Computed values

scheelite-type ZnCaF₄ (001) surface
functional: r²SCAN
surface energy per unit area: 0.60 J/m^2

CaGeTe₂ in No. 6
functional: r²SCAN
lattice thermal conductivity along the a axis at 300 K from the Boltzmann transport equation with r2SCAN: 3.05 W/m-K
κ_L along b at 300 K (r2SCAN, phonon BTE): 4.64 W/m-K
c-axis lattice thermal conductivity at 300 K from the Boltzmann transport equation with r2SCAN: 2.32 W/m-K
phonon MFP at 50% of cumulative κ_L at 300 K from the Boltzmann transport equation with r2SCAN: 15.4 nm
average lattice thermal conductivity κ_L at 300 K without isotope scattering (Boltzmann transport equation, r2SCAN): 3.42 W/m-K
τ_4ph⁻¹/τ_tot⁻¹ for heat-carrying modes (r2SCAN-BTE, T = 300 K): 12.0 %

AlB2-type TiB₂ in No. 191
functional: r²SCAN
smallest principal value of the phonon-limited resistivity tensor at 300 K: 6.21 μΩ-cm

orthorhombic Mo₃Al₂O₁₂
functional: HSE
ε(0): 6.7

GaCdSm (21-31) surface in No. 189
functional: r²SCAN
surface energy per unit area: 1.22 J/m^2

Sn₂Zn₂SbAs₃ in No. 5
functional: r²SCAN+rVV10
shear modulus of elasticity: 33 GPa
elastic modulus: 84 GPa

InMgSr₃ in No. 63
functional: DFT-LDA
ΔE_f: -0.26 eV/atom

WAg₂S₄ in No. 121
functional: r²SCAN+rVV10
computed minimum direct band gap: 1.84 eV

spinel In₂CdO₄ in No. 227
functional: strained cells' levels (r²SCAN, without spin-orbit coupling)
deformation potential constant E_1 for electrons: 4.3 eV

Au₂BaO₄ in No. 88
functional: r²SCAN+U
calculated density: 9.19 g cm⁻³
formation energy with respect to competing phases: -227 meV atom⁻¹

Bi₄Mg₅Nd in No. 164
functional: r²SCAN
volume per atom: 29.1 Å^3/atom

NiSr₂TeO₆ (100) surface in No. 87
functional: r²SCAN+U
surface energy per unit area: 1.27 J/m^2